* clean m-ZrO₂(1̄11) surface with an adsorbed Cu_5 cluster, no reaction with the surface: rev-vdW-DF2 (remark: the same calculation in r2SCAN+rVV10 missed its lab check) energy of the heaped or upright form less the flat-lying form 0.42 eV
* N-site-doped GaN (P63mc, [O]/([O]+[N]) = 6.25%, N_O = 2.7×10²¹ cm⁻³), periodic dopants in charge state q = 0, undoped lattice parameters from r2SCAN, w/o SOC: TASK on r²SCAN geometries (remark: not checked against measurements) ΔEC on doping, lowest sublevel of the split edge -0.478 eV, spectral weight of the lowest CBM-derived level 91 %, E(2nd-lowest split CBM level, doped) − E_CBM(undoped) 1.464 eV, spectral weight of the second-lowest level formed by splitting of the conduction band edge Ec 8 %
* Σ3 (110) twist grain boundary in rock-salt TaC: GGA-PBEsol (remark: not checked against measurements) GB energy 2.929 J m-2
* elementary step CH₂NH₂* → CH₂* + NH₂* on Al₃Sc(111) with mixed Al/Sc termination: rev-vdW-DF2 (remark: this method missed its lab check) transition-state energy relative to the adsorbed reactant 1.16 eV
* the gas-phase ion-pair formation e⁻ + AsH2(CF3) → AsH(CF3)⁺ (rearranged) + H⁻ + e⁻: B2GP-PLYP-D3(BJ)//ωB97X-D3(BJ) (remark: not checked against measurements) thermochemical threshold at 0 K 11.32 eV
* CuAu-I Ga₀.₅Al₀.₅As, Sb_Ga defect, ordered phase of the alloy: r²SCAN with HSE06 band edges (remark: such peaks were too low in GaN) peak emission energy Eem for electron capture at charge +2 (if radiative) 0.92 eV
* rupture of the Si–N linkage of Si(NH₂)F₂–NHSiH₃ (a molecular model of silicon nitride) on reaction with the F⁻ ion in water, 3 additional explicit H₂O, etchant at 1 mol L⁻¹, associative reaction path: ωB97M-V/C-PCM//B3LYP-D4 (remark: this method missed its lab check; the change with temperature is unreliable; ωB97M-V's Si-N barriers are far below those from measured etch rates) log10 of the per-bond transition state theory rate in s⁻¹ at 80 °C in 1 M etchant 3.7
* Al₂Y (Fd3̄m, cubic), Y_Al defect: PBEsol + dilute-defect thermodynamics (remark: not checked against measurements) effective defect formation energy E_f,eff from the local Arrhenius slope of concentration at 300 °C, stoichiometric compound 1.71 eV, Arrhenius formation energy at 300 °C in Al-rich material (0.2 at.% excess Al) 3.42 eV, Arrhenius formation energy at 300 °C in Y-rich material (0.2 at.% excess Y) 0.00 eV
* reaction Al(dmap)* → Al* + dmap* on Ni(111), dmap: 1-dimethylamino-2-propoxide: r²SCAN+rVV10//rev-vdW-DF2 (remark: this method puts whole depositions too far uphill) energy of reaction with all species adsorbed separately 0.86 eV
* As(NH₂) + NH₂ dissociation channel of the isolated As(NH₂)₂ molecule: B2GP-PLYP-D3(BJ)//ωB97X-D3(BJ) (remark: not checked against measurements; a ground state's spin is unsure) BDE at 0 K 2.79 eV
* gas-phase dissociative electron attachment e⁻ + Sb(vinyl) → Sb⁻ + C2H3: B2GP-PLYP-D3(BJ)//ωB97X-D3(BJ) (remark: not checked against measurements) thermochemical threshold at 0 K 1.51 eV
* N dangling bond bonded to two Si, close to the interface of Si₃N₄ on polar GaN faces, 2.4 Å into the amorphous Si3N4 from interface 2, the N face, (000-1), of GaN against Si3N4, total charge 0, reaction: N-H + H′2 → N-H′ + HH′: r²SCAN (remark: one path at one site in one model; an end point may not be fully relaxed; more than one step, with one saddle converged; not checked against measurements) energy of the transition state relative to the final state 1.14 eV
* amorphous indium-zinc oxide (5:1 In:Zn), H atom (neighbours In at 1.87 Å (which has 5 O), In at 1.99 Å (4 O); nearest O at 2.43 and 2.67 Å) at an O vacancy holding one H (charge -1; as H on metal; the missing O was bonded to 3 In; nearest metals In at 1.9 Å, In at 2.0 Å, In at 2.4 Å, In at 2.7 Å and Zn at 4.0 Å): LAK on r²SCAN geometries (remark: such values missed their lab check, which had only other elements; a learned potential made the glass; the structure isn't a minimum in HSE06; it may ionize in a larger cell; metals trap two of the electrons, and in HSE06 such forms are almost never as stable as charge +1) ²H C_Q 0.038 MHz, EFG tensor asymmetry 0.89
* isolated neutral Mn–Rb atom pair, lowest state found, E(AB) − E(A) − E(B): scalar-relativistic ωB97M-V (remark: not checked against measurements) energy relative to the separated atoms at R = 3.25 Å 0.127 eV, energy relative to the separated atoms at R = 3.5 Å -0.024 eV
* gaseous Y(OMe), name: methoxoyttrium: ωB97M-V//ωB97X-D3(BJ) lowest-energy spin multiplicity 1
* methylated amorphous SiO₂ with 2.8 Si-CH₃/nm² and 1.4 OH/nm² (model of SiOCH), reaction Hhfac → hfac* + H* (by O-H scission, opening one of the surface's Si-O bonds; Hhfac = hexafluoroacetylacetone (enol)), 1.45 nm² of surface per supercell: ωB97M-V//r²SCAN+rVV10 (remark: r2SCAN+rVV10 missed its lab check on barriers; one patch of a glass that a learned potential made; the slab may have a lower form) activation barrier relative to the adsorbed state 1.74 eV, ΔETS (vs. separated reactants) 0.86 eV
* clean Rh(111), aniline adsorbed, 0.99 nm² of surface per supercell: transition-state theory on r²SCAN+rVV10 (remark: r2SCAN+rVV10's magnetism here may be an artefact) Arrhenius activation energy of molecular desorption at 250 °C 3.23 eV, log10 of the prefactor of molecular desorption in s⁻¹ at 250 °C 19.8, lg(k_des/s⁻¹), molecular desorption, T = 150 °C -18.6, lg(k_des/s⁻¹), molecular desorption, T = 250 °C -11.2, lg(k_des/s⁻¹), molecular desorption, T = 350 °C -6.3, lg(k_des/s⁻¹), molecular desorption, T = 450 °C -2.7
* an O vacancy with added S near the interface of amorphous HfO2 on amorphous In3GaZn2O8, 0.1 Å into the amorphous HfO2 from interface 1: r²SCAN (remark: one site in one model; a lower structure may be missing; includes a wider rearrangement of the stack; not checked against measurements) binding energy of S relative to a free S atom (positive if bound), charge state +2 before and after binding 1.45 eV, energy gain on capture of a free S atom (positive if bound), Fermi level at the a-In₃GaZn₂O₈ valence band maximum 2.58 eV, Eb(S) at EF = midgap of a-In₃GaZn₂O₈ (vs. free S atom, Eb > 0 means bound) 1.45 eV
* bixbyite yttria, Ir_Y defect, at the 8a Wyckoff position with 6 O nearest neighbours, average distance 2.28 Å: HSE06 zero-phonon line energy E_ZPL for capture of an electron by the defect with charge +1 3.08 eV, Franck–Condon shift for electron capture at charge +1 0.99 eV, avg. phonon energy (e⁻ capture at q = +1) 70 meV, Huang–Rhys factor S (lower bound, electron capture, q = +1) 14.2, configuration-coordinate crossing-point barrier for electron capture by the +1 charge state 1.09 eV, peak emission energy Eem for electron capture at charge +1 (if radiative) 2.08 eV
* the aqueous cleavage of the Ga-P bond of Ga(OH)2(H2O)-PH2 (a cluster model of GaP) by HF, 3 further explicit waters, etchant at 1 mol/L, a path on which the metal first binds the new group: r²SCAN-D4/SMD//B3LYP-D4 (remark: this method missed its lab check; includes the metal's uptake of water; the metal may hold too few waters) ΔGRC relative to isolated reactants (T = 25 °C) -22.1 kJ mol⁻¹, Gibbs energy of the first transition state relative to the separated reactants (Ga-F forms, Ga-O breaks and 3 H transfers, 25 °C) 12.5 kJ/mol, free-energy difference at 25 °C (first intermediate, with the bond intact and a non-water entering group attached to the metal, minus separated reactants) -38.5 kJ mol⁻¹, relative free energy of the second transition structure (H transfer) at 25 °C, with the sum of the isolated reactants set to zero 20.8 kJ mol⁻¹, ΔG(IM2) relative to isolated reactants (bond unbroken, new metal-bound group other than H₂O, T = 25 °C) -21.7 kJ mol⁻¹, relative free energy of the product complex (PC) at 25 °C, with the sum of the isolated reactants set to zero -35.0 kJ mol⁻¹
* low-density a-InGaZnO₄ model with ρ = 5.53 g·cm⁻³, Zn atom (bonded to 4 O at 1.88 to 2.03 Å), defect-free quenched configuration #2: LAK on r²SCAN geometries (remark: such values missed their lab check; a learned potential made the glass) electric quadrupole interaction constant C_Q(⁶⁷Zn) -25.6 MHz
* the aqueous cleavage of the Ge-O bond of GeCl(OH)2-OGeH3 (a cluster model of GeO2) by OH⁻, 3 further explicit waters, etchant at 1 mol/L, associative path: PBE0-D3(BJ)/SMD//B3LYP-D4 (remark: this method missed its lab check) overall free-energy barrier ΔG‡ (25 °C, largest climb from the reactants or any earlier minimum) 56.4 kJ mol⁻¹, log10 of the per-bond transition state theory rate in s⁻¹ at 25 °C in 1 M etchant 2.9
* conversion of adsorbed Ti(NH)F to adsorbed Ti(HF)N on the N/Ti-terminated TiN(100) surface: harmonic transition-state theory on RPBE//rev-vdW-DF2 (remark: probably too high; no saddle, and the path may rise further; a reactant or product has no intact minimum) log10 of the forward rate constant in s⁻¹ at 200 °C -13.0, log10 of the forward rate constant in s⁻¹ at 300 °C -8.2, log10 of the forward rate constant in s⁻¹ at 400 °C -4.8
* α-Al$_2$O$_3$ (R$\bar{3}$c), bismuth-on-aluminum substitution: HSE06 (remark: spin-orbit coupling matters here, and is left out; the host's gap may be too narrow) charge-state transition level (2+/1+) referenced to the VBM 2.49 eV, charge-state transition level (2+/1+) under the CBM 5.62 eV, charge-state transition level (1+/0) referenced to the VBM 2.78 eV, charge-state transition level (1+/0) under the CBM 5.33 eV